Formula  System  Functional  E − E(R3m) [meV atom⁻¹]
4H-silicon carbide  starting from P63mc structure 1  GFN1-xTB (tight binding)  10.57